Simulation summary

Li4P2O7 (P21/c); r²SCAN; hole mass (at 7° from c) 8.6 m_e; hole mass (at 7° from the normal to the bc plane) 30 m_e; hole mass (along b) 39 m_e
YbNi4As2 (P42/mnm); r²SCAN; absorption of a small sphere in water (400 to 700 nm) 23 μm²/μm³; absorption of a small sphere in water (700 to 1350 nm) 6.6 μm²/μm³